Calculated properties

HBr adsorbed on fluorinated α-Al2O3(0001), with 5.1 terminal F and 5.1 bridging F per nm², coverage 0.73 per nm², intact
functional: r²SCAN+rVV10
E_def(surface): 0.58 eV
deformation energy of the adsorbate: 0.02 eV
adsorbate-surface interaction energy relative to the deformed fragments: -1.00 eV
nonlocal dispersion component of E_ads: -0.18 eV
adsorption-induced change in zero-point energy: 0.06 eV
highest harmonic vibrational frequency of the adsorbate: 2224 cm⁻¹